Relaxed structures from a DFT study of these cases:
- N on O's site with added H near the interface of amorphous SiO2 on amorphous InGaZnO4
- N on O's site near the interface of amorphous SiO2 on amorphous InGaZnO4

They can include metastable forms and reference structures, such as a clean host or a free molecule. Learned potentials proposed many of the starting structures, and made any amorphous part.

A periodic cell (Ga20HIn20NO149Si35Zn20, charge +5, net moment 1 μB), relaxed in r2SCAN:
246
Lattice="11 0 0 0 11 0 0 0 26.3236" pbc="T T T"
Si 9.371 10.005 0.069
O 7.712 10.029 0.231
O 6.761 1.86 0.323
Zn 8.786 1.983 0.265
O 4.594 10.278 0.344
Zn 0.619 5.746 0.368
O 9.965 0.476 0.472
O 1.686 7.412 0.546
O 1.975 2.401 0.612
O 4.682 3.678 0.578
Ga 6.248 0.132 0.667
O 1.861 10.287 0.651
In 5.521 5.779 0.963
O 9.726 5.784 1.13
O 6.856 7.386 1.118
O 10.078 8.937 1.073
In 0.825 0.892 1.495
Zn 3.04 3.709 1.762
Ga 0.963 8.724 1.795
O 9.272 2.945 1.888
In 8.818 7.45 1.932
O 1.211 4.746 2.051
O 6.116 0.025 2.471
Zn 4.503 9.676 2.474
Ga 10.697 3.791 2.6
O 4.304 5.556 2.618
O 2.614 8.667 2.797
O 0.572 10.412 3.005
Zn 7.943 2.382 3.079
O 10.938 7.557 3.085
O 3.514 0.183 3.268
O 0.629 2.225 3.28
O 3.565 3.045 3.542
O 6.246 3.009 3.466
Zn 3.662 7.18 3.53
Zn 0.889 5.971 3.617
O 8.203 8.58 3.63
Zn 7.383 10.308 3.746
Ga 5.364 4.589 3.809
O 6.925 5.712 3.829
In 5.027 1.391 3.974
O 5.119 8.429 4.005
Ga 2.188 10.163 3.994
O 8.541 0.883 4.154
O 10.303 4.618 4.252
Ga 2.159 2.435 4.499
In 10.598 0.724 4.56
Zn 6.764 7.508 4.646
O 2.382 6.302 4.817
In 9.956 8.306 4.81
In 8.395 5.021 5.096
O 6.172 0.017 5.211
O 1.779 0.782 5.243
O 4.807 4.974 5.559
O 2.61 9.198 5.562
O 10.846 9.957 5.639
Zn 4.993 9.456 5.693
O 1.731 3.685 5.818
O 8.636 6.995 5.867
O 4.684 2.169 6.04
Zn 10.824 3.651 6.064
O 7.365 3.357 6.183
Ga 3.018 4.988 6.167
Ga 1.948 7.61 6.161
In 7.739 1.12 6.284
O 9.976 1.872 6.265
O 0.173 7.338 6.309
O 6.111 7.978 6.675
Ga 5.491 3.697 6.753
O 8.276 10.037 6.873
O 9.502 4.766 7.06
In 1.994 10.643 7.054
O 2.981 6.558 7.321
Ga 9.895 6.596 7.438
O 4.276 10.211 7.364
Zn 10.035 10.195 7.371
Ga 4.657 1.005 7.457
Zn 4.862 7.013 7.694
O 3.705 4.078 7.803
Ga 7.446 8.652 7.764
Ga 8.078 3.897 7.956
O 6.388 1.204 8.06
O 2.93 1.248 8.192
Zn 10.488 1.778 8.221
O 0.359 0.07 8.322
O 6.304 4.49 8.274
O 2.019 8.919 8.465
Ga 2.456 2.965 8.588
O 8.546 7.344 8.604
O 8.675 2.295 8.665
O 0.642 3.289 8.711
O 0.223 6.206 8.787
In 2.146 6.934 9.361
O 7.126 9.519 9.418
In 3.916 9.652 9.428
O 4.501 7.713 9.456
Ga 6.612 0.306 9.681
Zn 4.851 4.392 9.66
Ga 10.797 4.65 9.668
O 8.875 4.698 9.787
Zn 0.903 9.709 9.915
O 4.872 0.321 10.195
Ga 8.094 6.366 10.214
O 3.242 3.055 10.3
O 3.517 5.681 10.521
In 8.202 2.724 10.66
O 10.377 10.48 10.741
In 8.694 9.351 10.831
O 6.158 3.299 10.916
O 6.445 6.139 10.89
O 2.52 10.263 10.95
O 7.72 0.716 11.103
O 1.343 7.958 11.077
In 3.209 1.199 11.195
Ga 4.824 6.886 11.202
O 0.632 4.951 11.275
O 9.166 7.282 11.428
O 9.934 2.591 11.612
Zn 2.554 4.338 11.587
Ga 10.641 0.917 11.864
O 1.307 1.665 12.133
O 4.555 8.506 12.163
N 6.031 3.172 12.254
In 0.182 6.794 12.36
O 7.701 9.285 12.606
O 4.939 3.406 12.667
In 2.498 8.989 12.685
Zn 0.064 3.754 12.784
O 4.414 5.97 13.139
Zn 7.816 0.402 13.155
O 3.576 0.918 13.21
Ga 5.985 8.986 13.203
O 9.822 0.047 13.346
Zn 8.536 7.68 13.43
O 2.245 4.419 13.475
O 10.166 5.38 13.607
H 5.19 5.629 13.636
O 2.073 7.071 13.575
O 10.361 8.37 13.601
O 5.983 10.791 13.593
O 1.216 10.226 13.907
Si 2.972 5.772 14.003
In 1.699 1.399 14.203
Si 10.636 9.856 14.162
Si 4.691 0.471 14.291
O 10.865 2.537 14.283
O 6.607 7.605 14.27
O 8.085 1.982 14.415
O 6.385 5.067 14.912
O 3.942 10.129 14.948
O 5.099 1.721 15.15
Si 9.504 2.428 15.137
Si 9.77 5.364 15.181
O 8.602 6.512 15.316
In 6.51 3.101 15.36
Si 6.943 6.494 15.421
O 3.454 5.729 15.543
O 9.066 3.946 15.617
O 10.139 9.947 15.697
O 2.328 1.791 16.033
O 0.063 5.624 16.087
O 9.845 1.486 16.387
Si 4.031 9.851 16.572
Si 9.544 10.952 16.819
O 6.515 6.96 16.887
O 4.241 8.307 16.893
O 5.407 10.585 16.938
O 7.935 10.825 16.881
O 4.634 3.827 16.954
Si 3.602 5.126 17.041
O 2.757 10.495 17.297
Si 2.505 1.108 17.464
O 6.404 1.964 17.502
O 2.116 4.761 17.565
Si 0.616 5.411 17.6
Si 6.623 0.306 17.664
Si 5.259 7.432 17.815
Si 5.019 2.707 18.088
O 4.362 6.108 18.088
O 10.215 10.685 18.245
O 3.821 1.678 18.25
O 0.676 6.886 18.257
O 1.252 1.368 18.411
O 10.588 4.444 18.385
O 5.885 8.243 19.079
Si 10.962 0.796 19.172
O 6.599 10.86 19.208
O 9.946 2.038 19.393
O 5.453 3.401 19.452
Si 10.34 3.568 19.728
Si 1.154 7.363 19.721
O 2.655 7.982 19.653
Si 5.892 9.621 19.998
O 4.326 9.902 20.276
O 0.192 8.493 20.363
O 3.188 4.302 20.468
O 0.404 0.128 20.551
O 0.717 3.52 20.578
O 9.122 4.199 20.604
Si 4.751 4.048 20.748
O 1.183 6.073 20.69
Si 3.344 8.776 20.892
O 5.459 5.482 21.025
Si 1.745 4.626 21.109
Si 0.651 9.738 21.309
O 6.587 9.532 21.447
O 2.199 9.526 21.734
O 4.118 7.694 21.83
O 4.922 3.052 22.004
Si 8.801 3.973 22.168
Si 5.056 6.458 22.247
O 7.523 3.031 22.425
O 1.87 4.64 22.723
O 10.839 9.802 22.681
O 6.048 0.835 22.755
O 10.162 3.404 22.843
O 8.899 8.05 22.792
Si 6.1 2.43 22.913
O 8.529 5.391 22.939
O 6.419 7.031 22.873
Si 6.72 10.367 22.85
O 8.319 10.615 23.049
Si 7.959 6.854 23.286
Si 9.433 9.49 23.335
O 4.332 5.513 23.369
Si 2.904 4.964 23.903
O 6.089 9.606 24.127
Si 10.582 3.371 24.395
O 5.793 2.863 24.46
O 0.721 2.242 24.65
O 2.988 3.579 24.769
O 2.379 6.204 24.833
O 7.926 6.908 24.927
O 9.7 9.467 24.929
O 2.97 0.81 25.107
O 9.135 3.089 25.134
O 10.918 4.826 25.088
O 2.938 8.978 25.06
Si 2.211 2.259 25.308
In 6.393 8.308 25.616
In 8.806 5.152 25.714
Si 2.878 7.48 25.713
Si 3.095 10.376 25.896
Si 5.957 3.186 26.021
O 4.451 7.208 26.147
O 6.909 4.504 26.285

A periodic cell (Ga20HIn20NO149Si35Zn20, charge +5, net moment 1 μB), relaxed in r2SCAN:
246
Lattice="11 0 0 0 11 0 0 0 26.3236" pbc="T T T"
Si 9.386 10.024 0.075
O 7.721 10.038 0.221
Zn 8.804 2.007 0.313
O 6.768 1.86 0.36
Zn 0.567 5.736 0.436
O 4.612 10.264 0.362
O 9.976 0.487 0.512
O 1.665 7.392 0.548
O 4.677 3.661 0.609
Ga 6.263 0.128 0.703
O 1.947 2.405 0.65
O 1.876 10.279 0.695
In 5.5 5.782 0.965
O 9.666 5.817 1.091
O 6.808 7.414 1.127
O 10.079 8.948 1.078
In 0.841 0.865 1.556
Zn 3.017 3.714 1.796
Ga 0.965 8.688 1.818
In 8.784 7.474 1.899
O 9.296 2.914 1.962
O 1.178 4.739 2.116
Zn 4.496 9.623 2.5
O 6.124 10.989 2.506
O 4.298 5.527 2.623
Ga 10.735 3.72 2.697
O 2.618 8.629 2.815
O 10.926 7.509 3.049
Zn 7.963 2.314 3.128
O 0.574 10.37 3.061
O 3.502 0.14 3.288
O 0.655 2.163 3.357
O 6.261 2.948 3.484
O 3.558 2.998 3.541
Zn 3.652 7.143 3.599
O 8.196 8.558 3.624
Zn 0.869 5.963 3.734
Ga 5.359 4.528 3.784
O 6.923 5.648 3.838
Zn 7.345 10.257 3.824
In 5.033 1.334 3.967
O 5.138 8.384 4.014
Ga 2.198 10.105 4.042
O 8.54 0.821 4.223
O 10.296 4.549 4.321
In 10.614 0.664 4.638
Ga 2.215 2.364 4.58
Zn 6.773 7.452 4.675
In 9.961 8.242 4.773
O 2.388 6.314 4.862
In 8.381 4.974 5.117
O 1.781 0.717 5.322
O 6.135 10.954 5.295
O 4.784 4.905 5.516
O 2.678 9.158 5.59
O 10.816 9.861 5.678
O 8.602 6.972 5.824
Zn 4.925 9.317 5.765
O 1.752 3.639 5.868
O 4.592 2.12 5.969
Ga 3.01 5 6.132
O 0.183 7.116 6.13
O 7.323 3.302 6.232
Zn 10.841 3.604 6.16
In 7.747 1.089 6.338
O 9.955 1.822 6.325
Ga 1.921 7.648 6.386
Ga 5.451 3.642 6.722
O 6.087 7.896 6.697
O 9.462 4.747 7.047
O 8.289 10.088 7.066
In 2.065 10.565 7.157
Ga 4.647 0.907 7.34
O 3.091 6.472 7.331
Ga 9.94 6.566 7.39
Zn 10.095 10.152 7.427
O 4.297 10.106 7.503
O 3.783 3.981 7.813
Zn 5.119 6.595 7.778
Ga 7.404 8.629 7.758
O 6.309 1.271 7.997
Ga 8.009 3.962 7.995
O 6.269 4.832 8.066
O 1.661 8.663 8.124
O 2.984 1.206 8.194
Zn 10.396 1.747 8.31
O 0.401 0.095 8.363
Ga 2.455 2.916 8.534
O 8.631 7.39 8.532
O 0.636 3.267 8.627
O 0.312 6.162 8.694
O 8.62 2.377 8.752
In 2.263 6.916 9.315
O 4.442 7.56 9.434
O 6.838 9.26 9.427
Ga 10.843 4.652 9.6
In 4.638 9.563 9.587
Zn 4.887 4.198 9.657
O 8.923 4.81 9.725
Ga 6.446 1.22 9.848
Zn 0.923 9.605 9.828
Ga 8.161 6.486 10.156
O 3.15 2.966 10.287
O 6.247 3.006 10.299
O 4.986 0.362 10.434
O 3.583 5.545 10.525
In 8.435 9.644 10.7
O 2.686 10.059 10.68
O 10.339 10.371 10.664
In 8.241 3.018 10.811
O 6.528 6.106 10.881
O 1.342 7.905 10.983
O 7.806 0.785 11.087
In 3.121 1.059 11.064
O 0.622 4.948 11.236
Ga 4.851 6.756 11.207
O 9.175 7.363 11.39
O 10.036 2.601 11.529
Zn 2.512 4.27 11.535
Ga 10.564 0.849 11.755
O 1.275 1.435 12.041
O 4.608 8.44 12.109
In 0.131 6.806 12.28
N 7.262 4.516 12.482
In 2.504 8.935 12.533
O 7.66 9.318 12.553
Zn 0.09 3.767 12.783
O 6.338 3.924 12.831
Zn 7.792 0.422 13.15
O 3.579 0.935 13.107
O 4.435 5.866 13.13
Ga 5.983 8.982 13.212
O 9.807 0.01 13.286
Zn 8.513 7.697 13.289
O 2.235 4.356 13.425
O 2.087 7.021 13.457
O 10.189 5.38 13.592
O 10.338 8.313 13.614
O 5.982 10.776 13.639
H 5.183 5.681 13.736
O 1.216 10.134 13.814
Si 2.948 5.721 13.95
In 1.69 1.297 14.115
Si 10.624 9.818 14.105
Si 4.676 0.539 14.226
O 10.88 2.493 14.225
O 6.652 7.556 14.209
O 8.085 2.025 14.364
O 3.886 10.23 14.917
O 5.109 1.855 14.975
Si 9.52 2.432 15.086
O 6.369 5.12 15.183
Si 9.797 5.383 15.171
O 8.647 6.526 15.356
In 6.556 3.126 15.476
O 3.396 5.71 15.499
Si 7.005 6.563 15.479
O 9.099 3.95 15.577
O 10.143 9.975 15.647
O 2.33 1.757 15.94
O 0.093 5.609 16.083
O 9.813 1.498 16.352
Si 3.992 9.905 16.524
O 4.215 8.361 16.84
Si 9.529 10.96 16.778
O 6.579 7.201 16.881
O 5.374 10.646 16.88
O 7.915 10.84 16.863
O 4.59 3.828 16.961
Si 3.599 5.153 17.009
O 2.716 10.509 17.282
Si 2.464 1.125 17.4
O 6.366 1.986 17.475
Si 6.596 0.319 17.637
O 2.131 4.806 17.592
Si 0.615 5.419 17.61
Si 5.256 7.52 17.773
O 4.418 6.15 17.994
Si 4.966 2.713 18.089
O 3.771 1.681 18.216
O 10.195 10.699 18.207
O 1.194 1.427 18.312
O 0.646 6.896 18.266
O 10.59 4.446 18.396
Si 10.953 0.811 19.125
O 5.813 8.302 19.084
O 6.534 10.9 19.185
O 9.931 2.039 19.401
O 5.424 3.367 19.463
Si 10.33 3.569 19.74
Si 1.133 7.366 19.729
O 2.633 7.995 19.66
Si 5.841 9.669 20.006
O 4.28 9.938 20.326
O 0.161 8.488 20.372
O 0.471 0.122 20.467
O 3.17 4.285 20.46
O 0.702 3.515 20.593
O 9.116 4.202 20.627
O 1.176 6.07 20.693
Si 4.73 4.038 20.755
Si 3.315 8.78 20.912
O 5.429 5.478 21.007
Si 1.735 4.622 21.114
Si 0.63 9.753 21.287
O 6.575 9.579 21.436
O 4.099 7.692 21.832
O 2.157 9.501 21.764
O 4.909 3.066 22.027
Si 8.797 3.984 22.194
Si 5.044 6.457 22.235
O 7.509 3.054 22.454
O 10.775 9.895 22.625
O 1.879 4.628 22.725
O 6.021 0.852 22.771
O 6.426 7.038 22.811
O 8.904 8.07 22.816
Si 6.087 2.445 22.939
O 10.154 3.409 22.871
Si 6.679 10.379 22.863
O 8.538 5.406 22.975
O 8.27 10.625 23.105
Si 7.946 6.878 23.285
Si 9.416 9.524 23.345
O 4.338 5.514 23.373
Si 2.903 4.97 23.91
O 6.023 9.591 24.109
Si 10.58 3.372 24.424
O 5.785 2.858 24.491
O 0.72 2.243 24.671
O 2.972 3.598 24.804
O 2.366 6.229 24.8
O 7.866 6.932 24.924
O 9.742 9.511 24.93
O 10.916 4.825 25.115
O 2.925 8.989 25.085
O 2.973 0.823 25.158
O 9.129 3.088 25.16
Si 2.202 2.271 25.347
In 6.338 8.329 25.625
In 8.78 5.168 25.675
Si 2.852 7.479 25.713
Si 3.099 10.379 25.93
Si 5.954 3.179 26.053
O 4.424 7.202 26.149
O 6.899 4.506 26.303

A periodic cell (Ga20HIn20NO149Si35Zn20, charge +5, net moment 1 μB), relaxed in r2SCAN:
246
Lattice="11 0 0 0 11 0 0 0 26.3236" pbc="T T T"
Si 9.354 9.97 0.067
Zn 8.759 1.942 0.233
O 7.696 9.981 0.24
O 6.732 1.823 0.295
Zn 0.614 5.721 0.39
O 4.546 10.264 0.371
O 9.932 0.443 0.489
Ga 6.22 0.088 0.64
O 1.933 2.378 0.616
O 4.66 3.649 0.572
O 1.679 7.385 0.565
O 1.819 10.263 0.661
In 5.485 5.75 0.931
O 6.856 7.331 1.092
O 10.064 8.896 1.066
O 9.715 5.732 1.193
In 0.785 0.874 1.505
Zn 3.011 3.671 1.753
Ga 0.949 8.705 1.8
O 9.242 2.929 1.856
In 8.799 7.427 1.946
O 1.19 4.727 2.081
O 6.101 0.024 2.454
Zn 4.484 9.666 2.488
Ga 10.639 3.803 2.601
O 4.311 5.556 2.617
O 2.596 8.654 2.811
Zn 7.902 2.362 3.024
O 0.538 10.396 3.015
O 10.922 7.534 3.095
O 3.489 0.163 3.277
O 0.573 2.219 3.276
O 3.524 3.019 3.53
O 6.23 3.002 3.491
Zn 3.649 7.171 3.548
O 8.197 8.574 3.635
Zn 0.863 5.946 3.659
Zn 7.359 10.296 3.73
Ga 5.38 4.605 3.797
O 6.941 5.705 3.875
In 4.991 1.383 3.97
O 5.117 8.412 4.021
Ga 2.154 10.154 4
O 8.516 0.893 4.135
O 10.273 4.579 4.281
Ga 2.107 2.445 4.486
In 10.565 0.74 4.576
Zn 6.774 7.51 4.696
O 2.361 6.315 4.836
In 9.965 8.306 4.815
In 8.401 5.008 5.146
O 6.151 0.001 5.184
O 1.733 0.795 5.238
O 4.763 4.965 5.522
O 2.593 9.207 5.568
O 10.832 9.966 5.632
Zn 4.981 9.42 5.721
O 1.685 3.695 5.808
O 8.657 6.995 5.861
O 4.681 2.159 6.028
In 7.691 1.136 6.24
O 7.338 3.378 6.246
Zn 10.806 3.599 6.23
Ga 2.987 4.995 6.162
Ga 1.98 7.619 6.224
O 9.887 1.832 6.334
O 0.192 7.358 6.328
Ga 5.468 3.705 6.705
O 6.11 7.96 6.709
O 8.26 10.047 6.821
O 9.456 4.781 7.098
In 1.974 10.647 7.051
O 3.047 6.541 7.331
Zn 9.999 10.276 7.341
Ga 9.909 6.612 7.449
O 4.277 10.219 7.354
Ga 4.643 1.01 7.471
O 3.66 4.023 7.774
Zn 5.086 6.73 7.793
Ga 7.436 8.697 7.769
O 6.395 1.242 7.995
O 2.896 1.246 8.134
Ga 8.004 3.979 8.05
O 6.21 4.788 8.131
O 0.331 0.105 8.305
Zn 10.312 1.75 8.369
O 2.033 8.917 8.441
Ga 2.358 2.93 8.545
O 0.544 3.299 8.608
O 8.568 7.403 8.586
O 8.561 2.399 8.83
O 0.24 6.184 8.775
In 2.173 6.928 9.341
O 4.57 7.672 9.439
In 3.987 9.611 9.406
O 7.17 9.614 9.392
Zn 4.724 4.349 9.553
Ga 6.664 0.43 9.657
Ga 10.759 4.64 9.677
O 8.841 4.78 9.808
Zn 0.959 9.733 9.921
O 4.89 0.356 10.07
O 3.099 3.042 10.25
Ga 8.139 6.473 10.235
O 5.963 3.149 10.518
O 3.527 5.669 10.495
O 10.422 10.534 10.685
In 8.084 2.86 10.902
In 8.701 9.477 10.851
O 2.604 10.28 10.925
O 6.529 6.223 10.963
O 1.385 7.98 11.043
O 7.782 0.72 11.094
In 3.32 1.229 11.214
O 0.64 4.978 11.25
Ga 4.857 6.852 11.211
O 9.233 7.395 11.402
O 9.993 2.654 11.498
Zn 2.546 4.332 11.566
Ga 10.677 0.971 11.819
N 5.499 3.099 11.823
O 1.353 1.664 12.116
O 4.579 8.497 12.148
In 0.207 6.829 12.332
O 6.597 3.098 12.59
O 7.72 9.302 12.619
In 2.54 8.998 12.662
Zn 0.09 3.772 12.773
O 4.455 5.906 13.078
Zn 7.85 0.396 13.153
O 3.611 0.982 13.236
Ga 5.988 9.021 13.198
O 9.882 0.045 13.273
O 2.282 4.4 13.449
O 2.122 7.057 13.513
Zn 8.571 7.737 13.453
O 5.986 10.837 13.517
O 10.198 5.409 13.575
H 5.25 5.631 13.606
O 10.414 8.382 13.607
O 1.275 10.23 13.887
Si 3.015 5.76 13.965
Si 10.689 9.882 14.134
In 1.728 1.415 14.193
Si 4.736 0.511 14.296
O 10.904 2.553 14.269
O 6.603 7.711 14.324
O 8.193 1.918 14.396
O 6.357 5.166 14.828
In 6.546 3.169 14.851
O 4.008 10.16 14.95
Si 9.555 2.438 15.149
Si 9.778 5.388 15.145
O 5.198 1.741 15.168
O 8.604 6.539 15.259
Si 6.942 6.548 15.411
O 9.063 3.966 15.535
O 3.477 5.741 15.506
O 10.168 10.008 15.655
O 2.383 1.792 16.015
O 0.049 5.642 16.079
O 9.909 1.525 16.412
Si 4.1 9.871 16.577
Si 9.6 10.98 16.824
O 4.654 3.841 16.908
O 6.543 6.943 16.904
O 4.284 8.319 16.883
O 5.485 10.58 16.94
O 8.004 10.836 16.945
Si 3.626 5.116 17.005
O 2.826 10.517 17.3
Si 2.577 1.134 17.459
O 2.126 4.763 17.511
O 6.465 1.944 17.589
Si 0.629 5.405 17.582
Si 6.673 0.319 17.71
Si 5.272 7.421 17.816
Si 5.095 2.739 18.036
O 4.353 6.112 18.065
O 3.884 1.715 18.231
O 10.331 10.675 18.213
O 0.688 6.87 18.265
O 1.326 1.398 18.413
O 10.613 4.424 18.365
O 5.88 8.206 19.105
Si 0.043 0.793 19.156
O 6.627 10.805 19.241
O 9.996 2.009 19.379
O 5.455 3.492 19.404
Si 10.366 3.545 19.706
Si 1.149 7.351 19.731
O 2.661 7.947 19.688
Si 5.894 9.587 20.018
O 4.326 9.871 20.305
O 0.192 8.498 20.353
O 0.478 0.127 20.54
O 3.2 4.375 20.487
O 0.736 3.516 20.57
O 9.131 4.158 20.575
Si 4.766 4.083 20.722
O 1.14 6.074 20.721
Si 3.345 8.748 20.924
Si 1.741 4.636 21.114
O 5.497 5.495 21.078
Si 0.66 9.733 21.305
O 6.565 9.488 21.488
O 2.192 9.488 21.768
O 4.114 7.678 21.884
O 4.928 3.05 21.957
Si 8.793 3.959 22.135
Si 5.053 6.446 22.301
O 7.525 3.009 22.418
O 6.022 0.825 22.743
O 1.851 4.622 22.734
O 10.809 9.819 22.656
O 10.153 3.415 22.84
O 8.873 8.053 22.791
Si 6.087 2.423 22.882
O 8.505 5.391 22.866
Si 6.695 10.361 22.864
O 6.391 7.024 23.003
O 8.294 10.616 23.068
Si 7.968 6.834 23.293
Si 9.416 9.493 23.325
O 4.318 5.482 23.401
Si 2.884 4.937 23.914
O 6.071 9.64 24.178
O 5.767 2.854 24.434
Si 10.558 3.359 24.392
O 0.686 2.22 24.651
O 2.957 3.551 24.781
O 2.356 6.172 24.854
O 7.999 6.875 24.939
O 9.698 9.462 24.921
O 2.932 0.783 25.118
O 9.107 3.071 25.122
O 10.895 4.799 25.121
O 2.904 8.956 25.071
Si 2.174 2.233 25.31
In 6.412 8.249 25.574
Si 2.859 7.457 25.718
In 8.796 5.111 25.766
Si 3.058 10.352 25.909
Si 5.93 3.155 25.997
O 4.439 7.193 26.133
O 6.883 4.471 26.279

A periodic cell (Ga20HIn20NO149Si35Zn20, charge +6), relaxed in r2SCAN:
246
Lattice="11 0 0 0 11 0 0 0 26.3236" pbc="T T T"
Si 9.396 10.013 0.066
O 7.731 10.023 0.222
Zn 8.816 1.992 0.3
O 6.78 1.849 0.372
Zn 0.577 5.725 0.414
O 4.617 10.252 0.376
O 9.985 0.474 0.511
O 1.684 7.375 0.547
O 4.693 3.648 0.622
Ga 6.277 0.112 0.699
O 1.954 2.388 0.651
O 1.885 10.261 0.701
In 5.509 5.767 0.958
O 9.675 5.799 1.082
O 6.801 7.411 1.127
O 10.094 8.939 1.072
In 0.842 0.852 1.55
Zn 3.03 3.689 1.786
Ga 0.987 8.679 1.795
In 8.784 7.466 1.857
O 9.32 2.885 1.96
O 1.197 4.724 2.105
Zn 4.497 9.626 2.482
O 6.133 10.983 2.51
O 4.312 5.522 2.627
Ga 10.753 3.708 2.683
O 2.637 8.624 2.817
O 10.965 7.492 3.025
Zn 7.969 2.299 3.104
O 0.581 10.359 3.069
O 3.507 0.143 3.297
O 0.674 2.155 3.365
O 6.281 2.937 3.514
O 3.574 3.005 3.552
Zn 3.682 7.141 3.581
O 8.213 8.547 3.605
Zn 0.926 5.959 3.691
Ga 5.351 4.508 3.791
O 6.915 5.636 3.838
Zn 7.359 10.246 3.815
In 5.049 1.321 3.964
O 5.154 8.39 4.02
Ga 2.209 10.095 4.037
O 8.539 0.813 4.228
O 10.311 4.534 4.312
In 10.616 0.652 4.626
Ga 2.234 2.34 4.582
Zn 6.789 7.447 4.638
In 9.995 8.223 4.726
O 2.423 6.302 4.862
In 8.392 4.963 5.079
O 1.778 0.698 5.331
O 6.149 10.945 5.318
O 4.804 4.882 5.543
O 2.692 9.154 5.598
O 10.774 9.85 5.682
O 8.639 6.958 5.797
Zn 4.942 9.302 5.767
O 1.774 3.608 5.898
O 4.578 2.093 5.967
Zn 10.846 3.589 6.107
Ga 3.023 4.981 6.12
O 0.224 7.114 6.104
O 7.322 3.303 6.237
In 7.744 1.097 6.336
O 9.956 1.816 6.318
Ga 1.959 7.628 6.377
Ga 5.455 3.6 6.739
O 6.1 7.87 6.71
O 9.476 4.734 7.025
O 8.248 10.152 7.194
In 2.058 10.542 7.155
Ga 4.646 0.877 7.335
O 3.109 6.442 7.348
Ga 9.967 6.549 7.322
Zn 10.079 10.127 7.425
O 4.334 10.074 7.529
O 3.795 3.942 7.833
Zn 5.131 6.555 7.769
Ga 7.386 8.637 7.771
O 6.264 1.371 8.03
Ga 8.021 3.964 7.963
O 6.272 4.803 8.124
O 1.694 8.639 8.136
O 2.981 1.168 8.2
Zn 10.403 1.723 8.278
O 0.395 0.062 8.365
Ga 2.441 2.878 8.504
O 8.679 7.407 8.479
O 0.633 3.234 8.645
O 8.63 2.385 8.735
O 0.303 6.152 8.687
In 2.255 6.894 9.315
O 4.49 7.49 9.498
O 6.836 9.132 9.491
Zn 4.82 4.109 9.643
Ga 10.862 4.634 9.59
In 4.635 9.516 9.606
O 8.929 4.811 9.714
Zn 0.914 9.588 9.83
Ga 6.378 1.253 9.88
Ga 8.356 6.543 10.09
O 3.134 2.942 10.277
O 4.968 0.326 10.45
O 6.231 3.031 10.439
O 3.571 5.49 10.563
In 8.422 9.7 10.706
O 2.672 10.04 10.688
O 10.344 10.384 10.686
In 8.263 2.958 10.768
O 1.36 7.885 10.994
O 7.774 0.787 11.07
In 3.094 1.036 11.055
O 6.615 6.149 11.072
O 0.604 4.943 11.24
Ga 4.716 6.744 11.303
O 9.201 7.4 11.413
O 10.011 2.604 11.575
Zn 2.471 4.212 11.559
Ga 10.576 0.855 11.784
O 1.27 1.482 12.047
N 7.207 5.084 11.959
O 4.589 8.452 12.126
In 0.142 6.809 12.308
O 6.445 4.527 12.618
In 2.481 8.971 12.569
O 7.655 9.333 12.558
Zn 0.053 3.79 12.81
O 3.552 0.908 13.092
Zn 7.785 0.441 13.175
O 4.364 5.931 13.18
Ga 5.975 9.007 13.22
O 9.793 0.024 13.3
O 2.188 4.379 13.444
Zn 8.535 7.767 13.35
O 2.038 7.053 13.498
O 10.158 5.402 13.602
O 10.355 8.338 13.63
O 5.974 10.796 13.633
H 5.107 5.682 13.774
O 1.205 10.179 13.822
Si 2.879 5.744 13.995
In 1.688 1.341 14.129
Si 10.621 9.845 14.129
Si 4.656 0.545 14.216
O 10.864 2.51 14.245
O 6.639 7.564 14.188
O 8.071 2.047 14.353
O 5.074 1.891 14.919
O 3.88 10.221 14.899
Si 9.499 2.446 15.1
O 6.338 5.118 15.067
Si 9.773 5.394 15.187
O 8.612 6.534 15.349
In 6.535 3.131 15.451
O 3.355 5.717 15.528
Si 6.967 6.553 15.453
O 9.068 3.963 15.585
O 10.136 9.991 15.663
O 2.349 1.785 15.941
O 0.07 5.619 16.093
O 9.784 1.511 16.362
Si 3.986 9.913 16.515
O 4.21 8.37 16.831
O 5.366 10.669 16.841
Si 9.516 10.971 16.799
O 6.524 7.134 16.866
O 7.903 10.837 16.865
O 4.593 3.851 16.965
Si 3.567 5.151 17.039
O 2.713 10.525 17.268
Si 2.464 1.142 17.402
O 6.357 1.997 17.45
Si 6.581 0.327 17.628
O 2.1 4.777 17.601
Si 0.592 5.415 17.626
Si 5.225 7.514 17.779
O 4.363 6.164 18.021
Si 4.969 2.726 18.091
O 3.771 1.696 18.216
O 10.187 10.708 18.221
O 1.181 1.439 18.294
O 0.647 6.89 18.277
O 10.557 4.446 18.399
Si 10.959 0.817 19.134
O 5.813 8.309 19.064
O 6.503 10.909 19.173
O 9.93 2.036 19.419
O 5.436 3.37 19.464
Si 10.321 3.57 19.75
Si 1.134 7.364 19.741
O 2.634 7.992 19.669
Si 5.833 9.671 20.003
O 4.275 9.93 20.331
O 0.162 8.49 20.375
O 0.509 0.122 20.458
O 3.178 4.286 20.454
O 0.706 3.52 20.582
O 9.111 4.205 20.639
O 1.181 6.07 20.705
Si 4.737 4.038 20.758
Si 3.315 8.772 20.925
O 5.439 5.477 21.012
Si 1.743 4.618 21.112
Si 0.637 9.754 21.289
O 6.578 9.575 21.427
O 4.109 7.687 21.84
O 2.157 9.486 21.782
O 4.912 3.065 22.03
Si 8.799 3.973 22.204
Si 5.053 6.451 22.242
O 7.511 3.046 22.465
O 10.765 9.914 22.613
O 1.891 4.606 22.724
O 6.015 0.843 22.762
O 6.435 7.031 22.825
O 8.915 8.061 22.812
Si 6.086 2.434 22.94
O 10.162 3.394 22.866
Si 6.673 10.371 22.859
O 8.546 5.391 23.003
O 8.26 10.611 23.116
Si 7.958 6.872 23.291
Si 9.418 9.52 23.338
O 4.347 5.505 23.379
Si 2.912 4.955 23.908
O 6.008 9.589 24.108
Si 10.592 3.353 24.417
O 5.785 2.834 24.497
O 0.73 2.224 24.67
O 2.982 3.586 24.811
O 2.369 6.213 24.797
O 7.883 6.935 24.932
O 9.755 9.502 24.923
O 10.928 4.807 25.109
O 2.935 8.976 25.086
O 2.983 0.807 25.163
O 9.14 3.073 25.152
Si 2.211 2.256 25.345
In 6.337 8.314 25.609
In 8.79 5.153 25.654
Si 2.863 7.462 25.704
Si 3.108 10.364 25.93
Si 5.966 3.165 26.054
O 4.434 7.183 26.141
O 6.911 4.494 26.298
